First-principles data

wurtzite AlN in P6₃mc, substitutional antimony on the nitrogen site (SbN), overall spin moment 1 μB when the defect charge is +1, 0 μB when it is 0 / HISS (remark: such values missed their lab check) / vertical emission energy if radiative (electron capture at charge +1): 3.40 eV / vertical photoionization energy (electron release from charge 0): 5.04 eV / vertical emission energy if radiative (hole capture at charge 0): 1.58 eV / vertical photoionization energy (hole release from charge +1): 3.22 eV
initially clean Si(111)-(2×2) adatom–rest-atom surface after adsorption of 2.6 Br atoms per nm², reaction HBr(g) → Br(surface) + 1/2 H2(g), periodic surface cell, 1.53 nm² in area / r2SCAN+rVV10 (remark: this method missed its lab check on metals) / mean reaction energy (from zero up to this coverage): -1.93 eV
4H-SiC, oxygen-hydrogen pair (O_C–Hᵢ), quasi-cubic (k) C site, total magnetic moment 1 μB for q = 0 and 0 μB for q = -1, metastable configuration for q = 0 / DD-r2SCAN / mass-weighted displacement ΔQ between the charge states (0/-1): 5.47 amu^½ Å / largest displacement of an atom between the charge states (0/-1): 0.95 Å
gas-phase oxidative addition RhCp(CO) + HF → RhHCpF(CO) / PBE0-D3(BJ)//ωB97X-D3(BJ) (remark: the same calculation in ωB97M-V missed its lab check on activation energies) / activation enthalpy at 298 K (from separated reactants, singlet path): 7.1 kJ/mol
gaseous GaCp3, name: tris(cyclopentadienyl)gallium / ωB97X-D3(BJ) / zero-point energy: 6.849 eV
oxidative addition reaction IrCl₃ + Si₂H₆ → Ir(SiH₃)₂Cl₃ in the gas phase / PW6B95-D3(BJ)//ωB97X-D3(BJ) (remark: the same calculation in ωB97M-V missed its lab check on activation energies; strong spin-orbit coupling is left out) / activation enthalpy at 298 K (from separated reactants, triplet path): -122.9 kJ/mol
pristine rutile GeO₂(110) after substitution of 2 Br for each of 3.7 O/nm², reaction O(surface) + Br2(g) → 2 Br(surface) + 1/2 O2(g), periodic surface cell, 1.07 nm² in area / r2SCAN+rVV10 (remark: not checked against measurements; a rebuilt layer, which a real surface needn't reach; sensitive to the slab's thickness; this coverage is unstable against its neighbours, or a lower structure was missed) / mean reaction energy (from zero up to this coverage): 0.78 eV
SiH3SiH2 adsorbed on Co/Si-terminated CoSi(100) precovered with 1.9 (Cp) per nm², 1.56 nm² cell / rev-vdW-DF2 / net Bader charge on the adsorbate: -0.02 e / work function change on adsorption: 0.09 eV / highest harmonic wavenumber of the adsorbate: 2075 cm-1
β-Ga2O3 in C2/m, Al on Ga's site next to Ca on Ga's site, charge 0, spin 1/2, on the Ga site with 6 O at a mean 2.00 Å and the Ga site with 6 O at a mean 2.00 Å, about C1 symmetry, nucleus: Ca with 6 O at 2.14 to 2.32 Å, part of the defect, 2.32 Å from the atom with the most spin / DD-PBE0 on HSE06 geometries / quadrupole coupling eQVzz/h of ⁴³Ca: -4.36 MHz / net spin on the atom (in its Voronoi cell): -0.002 electrons
α-GaN, arsenic-calcium pair (AsN–CaGa), charge +2, spin 1/2, about C1 symmetry, nucleus: N with 4 Ga at 1.94 to 1.97 Å, 3.28 Å from the atom with the most spin / HSE / net p spin on the atom (in its PAW sphere): 0.046 electrons
zircon (ZrSiO₄), fluorine-phosphorus pair (FO–PSi), charge +1, spin 1/2, about Cs symmetry, nucleus: O with 1 Si at 1.64 Å and 2 Zr at 2.15 to 2.29 Å, 2.79 Å from the atom with the most spin, mean of 2 alike / HSE (remark: this charge is never the stable one) / principal ¹⁷O hyperfine value (smallest in size): -13.6 MHz / principal ¹⁷O hyperfine value (middle in size): -13.8 MHz / principal ¹⁷O hyperfine value (largest in size): -37.7 MHz / core-polarization part of the isotropic ¹⁷O hyperfine coupling: 6.18 MHz
proton dissociation step [La(C₂H₃O₂)(H₂O)₈]^2+ <=> [La(C₂H₃O₂)(OH)(H₂O)₇]^+ + H^+ in water, ligand, in any protonation state: acetate / ωB97M-V/SMD//B3LYP-D4 with 12 explicit outer waters (remark: this method missed its lab check; the method's mean absolute error on like measurements is 1.6 log units) / pKa at 25 °C: 8.8 / standard Gibbs energy of reaction at 25 °C: 50.5 kJ/mol
RhSi in Pnma, substitutional yttrium on the rhodium site (YRh) / PBEsol on r2SCAN geometries (remark: not checked against measurements; may not be converged with the cell's size) / solution energy (against bulk Y and bulk Rh): 2.68 eV
ionization equilibrium [Y(C₄H₄O₆)(H₂O)₅]⁺ ⇌ H⁺ + [Y(C₄H₃O₆)(H₂O)₅] in aqueous media, ligand, in any protonation state: L-tartrate / ωB97M-V/SMD//B3LYP-D4 with 12 explicit outer waters (remark: this method missed its lab check; the method's mean absolute error on like measurements is 1.6 log units) / pKa at 25 °C: 7.6 / standard Gibbs energy of reaction at 25 °C: 43.6 kJ/mol
monoclinic (P21/c) Hf0.75Zr0.25O2 with Mg on 3.12% of the cation sites and compensating vacancies on 1.56% of the O sites, stress-free, one quasi-random Hf23Zr8MgO63 cell / r²SCAN (remark: not checked against measurements) / mean optical permittivity: 4.55
gallium zinc oxide (amorphous, 5 Ga per 1 Zn), Ga atom (neighbours O at 1.83, 1.87, 1.97, 1.99 and 2.03 Å; nearest metal Ga at 2.92 Å; 2.38 Å from the defect) at interstitial H (charge +1; as a hydroxyl; nearest metals Ga at 2.3 Å, Ga at 2.4 Å, Ga at 2.5 Å, Ga at 2.6 Å and Ga at 3.4 Å) / LAK ΔSCF on r2SCAN geometries (remark: not checked against measurements; a learned potential made the glass; includes a lasting rearrangement of the glass; without the cell's charged background, about 0.2 eV higher per unit of positive charge) / core-level Ga 2p binding-energy shift (relative to its element's mean in the defect-free film): 0.17 eV
bare Al(111), ordered monolayer of the phosphonic acid C12H27O3P (R-PO(OH)2 → RPO3H* + ½ H2, R = dodecyl), 3.63 molecules per nm², 1 per cell / rev-vdW-DF2 (remark: this kind of calculation missed its lab check; such tilts were far too large) / tilt of the tails from the surface normal: 51 degrees
Ia-3 In₂O₃ with 9.5×10²⁰ Br atoms/cm³ occupying 2.08% of the O positions, periodic charge-neutral doping, pristine r2SCAN lattice constants / r²SCAN (remark: not checked against measurements) / mean linear lattice strain if the cell were freed: 0.684 % / linear lattice strain per dopant density: 7.17 Å³ / calculated change in the band gap from the dopants' lattice strain alone: -0.116 eV
monoclinic ZrO₂, fluorine-strontium pair (FO–SrZr), charge 0, spin 1/2, on the O site with 3 Zr at a mean 2.09 Å, about C1 symmetry, nucleus: Zr with 7 O at 2.05 to 2.25 Å, 3.12 Å from the atom with the most spin / DD-PBE0 on HSE06 geometries (remark: this charge is never the stable one) / quadrupole coupling eQVzz/h of ⁹¹Zr: -22.6 MHz / net spin on the atom (in its Voronoi cell): -0.004 electrons
NiF₂ (110), reaction Ni* + NH3(g) → Ni(NH3)* at a top Ni atom (originally bonded to 5 F), periodic surface cell, 1.20 nm² in area / RPBE//r2SCAN+rVV10 (remark: not checked against measurements) / reaction energy of the ligand's uptake: -1.20 eV
reaction Ir(EtCp)(chd)* → Ir(chd)* + (EtCp)* on Ir(211) precovered with 1.6 (EtCp) per nm², 1.82 nm² cell, chd: 1,3-cyclohexadiene / harmonic transition-state theory on optB88-vdW//rev-vdW-DF2 (remark: the same calculation in rev-vdW-DF2 missed its lab check on clean surfaces' barriers; an adsorbate's ring lies on the surface, and has nearly left its metal; the barrier may be far too high, as the path may not begin at the reactant's lowest pose; may be too fast, as any rise to the separated fragments isn't counted) / log10 of the forward rate constant in s⁻¹ (200 °C): 3.6 / log10 of the forward rate constant in s⁻¹ (300 °C): 5.4 / log10 of the forward rate constant in s⁻¹ (400 °C): 6.6
hexagonal BN, carbon-oxygen pair (CN–ON), at the measured lattice, charge +1, spin 1/2, about Cs symmetry, nucleus: N with 3 B at 1.43 to 1.46 Å, 2.53 Å from the atom with the most spin / r2SCAN on HSE06 geometries / quadrupole coupling eQVzz/h of ¹⁴N: -0.44 MHz / net spin on the atom (in its Voronoi cell): 0.030 electrons
ferroelectric orthorhombic (Pca2_1) HfO₂ with 3.12% uncompensated oxygen vacancies (per O site), (001) film at -2% biaxial strain, Hf32O62 cell, lowest unconstrained path found for polarization reversal in 32 formula units / HSE06 on r2SCAN+rVV10 geometries (remark: not checked against measurements; a path that begins at a vacancy wasn't tried) / switching barrier: 36.8 meV per formula unit
monoclinic HfO₂ in P2₁/c, substitutional silver on the hafnium site (AgHf), charge 0, spin 1/2, about C1 symmetry, nucleus: O with 3 Hf at 2.07 to 2.15 Å, 2.68 Å from the atom with the most spin / HSE / net p spin on the atom (in its PAW sphere): 0.021 electrons
a-GeSe₂, one triplet O2 molecule, at one cell's bottleneck, in a ring of 10 Ge and 10 Se atoms, centred 2.5 Å from the nearest atom of the undisturbed glass, closest contact O to Se 2.89 Å / transition-state theory on r2SCAN+rVV10 (remark: not checked against measurements; a learned potential made the glass; the search can miss sites where the gas takes an electron or reacts; the top is approximate, as no saddle converged; uncertain by an order of magnitude or more; a real film may be far more permeable) / log10 of the permeability in mol/(m s Pa) (that cell's, dilute gas, 25 °C): -19.2 / log10 of the permeability in mol/(m s Pa) (that cell's, dilute gas, 200 °C): -17.5 / log10 of the permeability in mol/(m s Pa) (that cell's, dilute gas, 400 °C): -16.5
IrSi in Pnma, bound Br–vacancy pair, with the vacancy on the Si site, / PBEsol on rescaled r2SCAN geometries (remark: not checked against measurements; the lowest interstitial has a host atom off its site, which may take a high barrier to reach; the small cell strains the interstitial, raising its energy) / log10 of the vacancies per host atom needed to trap half of the Br (100 °C): -71.7 / log10 of the vacancies per host atom needed to trap half of the Br (400 °C): -39.7 / log10 of the vacancies per host atom needed to trap half of the Br (800 °C): -24.8
Ti on Si's site with added H near the interface of nitrided SiO2 on the polar faces of 4H-SiC, interface 1, nitrided SiO₂ against the Si face ((0001)) of 4H-SiC, 3.1 Å into the 4H-SiC / TASK (remark: one site in one model; one charge is only metastable; its depth differs with its charge; not checked against measurements) / transition level above valence band of 4H-SiC (-1/-2): 3.01 eV
Al(CH₃)Cl* → Al(CH₃)* + Cl* over the clean Al-terminated D023-ZrAl₃(110) surface / harmonic transition-state theory on optB88-vdW//rev-vdW-DF2 (remark: the same calculation in rev-vdW-DF2 missed its lab check on barriers) / log10 of the forward rate constant in s⁻¹ (200 °C): 11.5 / log10 of the forward rate constant in s⁻¹ (300 °C): 11.7 / log10 of the forward rate constant in s⁻¹ (400 °C): 11.9 / log10 of the backward rate constant in s⁻¹ (300 °C, per site at unit coverages): 11.4
diamond-cubic Ge, arsenic-bismuth pair (AsGe–BiGe), experimental lattice constants, q = 0 / r²SCAN / Bader charge of Ge (mean over 3 atoms 2.7 Å from the defect's centre): 0.08 e / Bader charge of Ge (mean over 3 atoms 3.9 Å from the defect's centre): -0.05 e / Bader charge of Ge (mean over 2 atoms 4.0 Å from the defect's centre): 0.00 e / Bader charge of Ge (mean over 3 atoms 4.3 Å from the defect's centre): 0.03 e / Bader charge of Ge (mean over 3 atoms 4.9 Å from the defect's centre): 0.01 e / Bader charge of Ge (mean over 3 atoms 6.4 Å from the defect's centre): -0.01 e
copper on Ni sites in the NiAl(110) / Si-terminated 3C-SiC(111) coincidence interface, areal solute density 1/1.16 nm⁻², commensurate 10:14 surface cells, θ = 10.9°, ε(SiC) = 1.4%, -0.6% / GGA-PBEsol (remark: the same calculation in r2SCAN missed its lab check; an idealized interface, with no sites tried inside the SiC; includes a transfer of charge that parted faces wouldn't have) / Rice-Wang change in the work of separation per solute atom (negative if embrittling) (solute on the SiC fracture surface): 0.75 eV
CuAl2 in I4/mcm, free-standing 3.11 nm thick (110) film, 29 atomic layers, both faces Al-terminated and cut 1.35 Å above the next Al layer, with 4.9 H atoms/nm² adsorbed in an ordered layer on the top face, 300 K, current along [001], by projection on atomic spheres / r²SCAN / share of the ballistic conductance (layer 24 from the top, Al): 1.7 % / share of the ballistic conductance (layer 25 from the top, Al): 3.2 % / share of the ballistic conductance (layer 26 from the top, Al): 1.4 % / share of the ballistic conductance (layer 27 from the top, Cu): 8.0 % / share of the ballistic conductance (layer 28 from the top, Al): 1.5 % / share of the ballistic conductance (layer 29 from the top, Al): 3.3 %
amorphous InGaZnO₄ with 6.9 OH/nm², band of the bend of OH bonded to Ga (mixed with the bend of OH bonded to two Zn; the higher in wavenumber of 2 such; one mode per cell) at the reacting site after the step O-HfCl3* + H2O → O-HfCl2(OH)* + HCl (earlier: HfCl4 binds at O-H and loses Cl as HCl), computational cell 1.2 nm² in area / r2SCAN+rVV10 (remark: such values missed their lab check in r2SCAN+rVV10; one small patch, and a learned potential made the glass; other bonds also changed, which the equation doesn't show; the product may have lower forms) / harmonic wavenumber: 979 cm-1 / harmonic wavenumber with D in place of H: 730 cm-1